Crystal  Symmetry  Method  Remark  Result  lab value
cubic potassium fluorosilicate  -  r²SCAN  -  optical dielectric constant 1.86; ionic dielectric constant 3.12; real part of the refractive index 1.36; optical birefringence 0.000; normal-incidence reflectance below the band gap 0.024; electronic polarizability 6.92 Å³ per formula unit  refractive index = 1.339 (single crystal, at 589 nm, 298 K)
BaCu2O3  Cmmm, no. 65  PBEsol+U  -  optical dielectric constant 7.79; ionic dielectric constant 6.97; real part of the refractive index 2.79; optical birefringence 1.602; normal-incidence reflectance below the band gap 0.223; electronic polarizability 14.6 Å³ per formula unit  -
NdBi2O4I  P4/mmm  HSE06  -  optical dielectric constant 5.74; real part of the refractive index 2.40; optical birefringence 0.212; normal-incidence reflectance below the band gap 0.169; electronic polarizability 22.5 Å³ per formula unit  -
TaFeRuGa  F-43m  HSE06  -  optical dielectric constant 20.6; real part of the refractive index 4.54; optical birefringence 0.000; normal-incidence reflectance below the band gap 0.408; electronic polarizability 11.3 Å³ per formula unit  -
potassium trifluoroargentate(II)  Pnma, no. 62  PBEsol+U  -  optical dielectric constant 4.10; ionic dielectric constant 3.98; real part of the refractive index 2.02; optical birefringence 0.634; normal-incidence reflectance below the band gap 0.115; electronic polarizability 9.84 Å³ per formula unit  -
Mg2HgTe3  Cc, no. 9  HSE06  -  optical dielectric constant 6.36; real part of the refractive index 2.52; optical birefringence 0.034; normal-incidence reflectance below the band gap 0.187; electronic polarizability 31.1 Å³ per formula unit  -
Ba4Te3Se  Cmmm, no. 65  HSE06  -  optical dielectric constant 5.13; real part of the refractive index 2.27; optical birefringence 0.002; normal-incidence reflectance below the band gap 0.150; electronic polarizability 45.8 Å³ per formula unit  -
CaIn2CrF6  Pmmn, no. 59  r²SCAN+U and HSE06  has imaginary modes  optical dielectric constant 3.14; real part of the refractive index 1.77; optical birefringence 0.037; normal-incidence reflectance below the band gap 0.077; electronic polarizability 16.6 Å³ per formula unit; largest ωLO among the polar modes 548 cm-1  -
CuAuAl2O4  P-6m2, no. 187  r²SCAN  -  optical dielectric constant 6.51; ionic dielectric constant 4.00; real part of the refractive index 2.55; optical birefringence 0.522; normal-incidence reflectance below the band gap 0.191; electronic polarizability 13.0 Å³ per formula unit  -
Sr(AsF6)2  I-42d  HSE06  -  optical dielectric constant 1.74; real part of the refractive index 1.32; optical birefringence 0.016; normal-incidence reflectance below the band gap 0.019; electronic polarizability 12.2 Å³ per formula unit  -
Tl2PbCu(NO2)6  Fmmm, no. 69  HSE06  -  optical dielectric constant 3.43; real part of the refractive index 1.85; optical birefringence 0.087; normal-incidence reflectance below the band gap 0.089; electronic polarizability 32.7 Å³ per formula unit  -
RuOF2  Immm  HSE06  -  optical dielectric constant 13.4; real part of the refractive index 3.66; optical birefringence 4.229; normal-incidence reflectance below the band gap 0.326; electronic polarizability 9.16 Å³ per formula unit  -